Simulation summary

Crystal  Space group  Case  Theory  Volume [Å³ per atom]
WMo2C3  Amm2  -  PET-OMat-S (machine-learned potential)  10.5
CsK2Br3  Immm  at 4 GPa  DFT (PBEsol)  32.6